Computed values

Formula; System; Method; Energy of formation [eV]
α-quartz silicon(IV) oxide; Oᵢ⁰ defect, supercell size: 27 atoms, chemical potential limit: O-rich; GGA-PBEsol; 2.0